{"compound": "hexagonal germanium", "space_group": "P63/mmc", "system": "substitutional P on the Ge site at the I3 (T2) (0001) stacking fault, charge state +1, relative to its bulk site", "method": "r²SCAN (VASP)", "remark": "not checked against measurements", "site energy (1.2 Å from the fault's middle, in hexagonal stacking) [eV]": 0.004, "site energy (2.1 Å from the fault's middle, in cubic stacking) [eV]": 0.003, "site energy (4.5 Å from the fault's middle, in cubic stacking) [eV]": 0.003, "site energy (5.3 Å from the fault's middle, in hexagonal stacking) [eV]": 0.010, "site energy (11.1 Å from the fault's middle, in hexagonal stacking) [eV]": 0.001}
{"compound": "gas-phase dissociative electron attachment e⁻ + InMe2(SH) → InMe2⁻ + SH", "method": "B2GP-PLYP-D3(BJ)//ωB97X-D3(BJ)", "remark": "not checked against measurements", "thermochemical threshold energy at 0 K [eV]": 2.16}